| compound | theory | remark | result |
|---|---|---|---|
| bcc Mo (110) covered by tetragonal CoSn₂ (110) | r²SCAN+rVV10 | - | interface separation energy 3.16 J m-2; d_min (film–substrate) 2.59 Å; interfacial contact potential -0.236 eV |
| cubic SrTiO₃ (110) covered by tetragonal Tb₂O₂Te (103) | r²SCAN+rVV10 | - | interface separation energy 1.49 J m-2; d_min (film–substrate) 2.01 Å; interface dipole (ID) -0.0215 eV |
| kesterite Cu₂ZnSnS₄ (001) covered by cubic IrP₃ (100) | r²SCAN+rVV10 | - | interface separation energy 1.37 J m-2; d_min (film–substrate) 2.13 Å; interface dipole (ID) 0.983 eV |
| cubic InP (111)A covered by antifluorite Be₂C (111), fit 2 | r²SCAN+rVV10 | - | interface separation energy 0.666 J m-2; d_min (film–substrate) 2.44 Å; interface dipole (ID) -0.445 eV |
| tetragonal Cu₂ZnGeSe₄ (001) covered by cubic ZnSe (100) | r²SCAN+rVV10 | - | interface separation energy 1.13 J m-2; d_min (film–substrate) 2.37 Å; interface dipole (ID) 0.608 eV |
| P41212 TeO2(100) on Fd-3m MgSc2S4(100) | r²SCAN+rVV10 | - | interface separation energy 1.09 J m-2; d_min (film–substrate) 1.96 Å; interface dipole (ID) -1.64 eV |
| orthorhombic HfTe₅ (010) covered by C15 ScNi₂ (110) | r²SCAN+rVV10 | - | interface separation energy 1.66 J m-2; d_min (film–substrate) 2.39 Å; interfacial contact potential -0.275 eV |
| hexagonal BeO (11-20) covered by hexagonal ScB₂ (10-11) | r²SCAN+rVV10 | this method failed a lab check: work of separation | interface separation energy 0.643 J m-2 |
| tetragonal BPO₄ (100) covered by orthorhombic InS (010) | r²SCAN+rVV10 | - | interface separation energy 0.310 J m-2; d_min (film–substrate) 2.04 Å; interface dipole (ID) 0.253 eV |
| P63/mmc Hf(10-11) on Cmcm Sr2Ta2O7(010) | r²SCAN+rVV10 | this method failed a lab check: work of separation | interface separation energy 1.85 J m-2 |
| hexagonal WSe₂ (0001) covered by trigonal GaAsO₄ (0001) | r²SCAN+rVV10 | - | interface separation energy 0.316 J m-2; d_min (film–substrate) 2.84 Å; interface dipole (ID) 0.679 eV |
| chalcopyrite AgInTe₂ (001) covered by rhombohedral RbLaO₂ (0001) | r²SCAN+rVV10 | - | interface separation energy 0.555 J m-2; d_min (film–substrate) 2.07 Å; interface dipole (ID) -3.90 eV |
| Pnma LaLuO3(100) on Pnma Na2S5(110) | r²SCAN+rVV10 | - | interface separation energy 0.654 J m-2; d_min (film–substrate) 2.13 Å; interface dipole (ID) 0.827 eV |
| fcc Au (110) covered by hexagonal Zr₅Al₃C (10-10) | r²SCAN+rVV10 | - | interface separation energy 3.70 J m-2; d_min (film–substrate) 2.52 Å; interfacial contact potential -0.328 eV |
| cubic Si (110) covered by orthorhombic Sc₂Se₃ (001) | r²SCAN+rVV10 | - | interface separation energy 1.40 J m-2; d_min (film–substrate) 2.38 Å; interface dipole (ID) -0.789 eV |
| cubic PbSe (100) covered by cubic Ar (111) | r²SCAN+rVV10 | - | interface separation energy 0.163 J m-2; d_min (film–substrate) 3.94 Å; interface dipole (ID) -0.141 eV |
| stack of two InSiSe₃ monolayers | r²SCAN+rVV10 | this method failed a lab check: work of separation | separation work 0.254 J m-2 |
| L12 ScRh₃ (110) covered by 1T'-MoTe₂ (001) | r²SCAN+rVV10 | - | interface separation energy 1.90 J m-2; d_min (film–substrate) 2.50 Å; interfacial contact potential 0.137 eV |
| F-43m InP(100) on Pa-3 RuS2(100) | r²SCAN+rVV10 | - | interface separation energy 1.38 J m-2; d_min (film–substrate) 2.58 Å; interface dipole (ID) -0.499 eV |
| R-3m PdCoO2(0001) on Fd-3m MgCu2(111) | r²SCAN+rVV10 | - | interface separation energy 4.55 J m-2; d_min (film–substrate) 2.50 Å; interfacial contact potential -0.0434 eV |
| cubic BaF₂ (111) covered by rhombohedral GeSb₂Te₄ (0001) | r²SCAN+rVV10 | - | interface separation energy 0.300 J m-2; d_min (film–substrate) 3.50 Å; interface dipole (ID) 0.0586 eV |
| rhombohedral GeSb₂Te₄ (0001) covered by rhombohedral Al₄C₃ (0001) | r²SCAN+rVV10 | - | interface separation energy 0.390 J m-2; d_min (film–substrate) 3.18 Å; interface dipole (ID) -0.673 eV |
| orthorhombic GeF₂ (011) covered by cubic GaSb (110) | r²SCAN+rVV10 | - | interface separation energy 0.232 J m-2; d_min (film–substrate) 2.02 Å; interface dipole (ID) -0.0441 eV |
| trigonal SrMg₂Bi₂ (0001) covered by fcc Ag (111) | r²SCAN+rVV10 | this method failed a lab check: work of separation | interface separation energy 1.21 J m-2 |